Simulation summary

At the r²SCAN+rVV10 level, a surface Hf atom (bonded to 4 O and 2 F, and to F of the adsorbate; 1.5 Å below the adsorbate-free surface's top heavy atom) beside reacted NF3 (split into NO (with O from the slab, with no bond to the surface) and 3 × F (on Hf)) on monoclinic HfO2(001) after fluorination, with 7.6 F atoms/nm² in bridge sites (0.95 nm⁻² coverage) (remark: one of several forms of this termination; the surface is metastable, as it has a lower form; other products may be lower) shows a distance from Hf to its nearest bonded O neighbour of 1.99 Å, a maximum Hf–O bond length of 2.25 Å, a distance from Hf to its nearest bonded F neighbour of 2.10 Å, a maximum Hf–F bond length of 2.15 Å and a surface–adsorbate Hf–F bond length of 2.12 Å.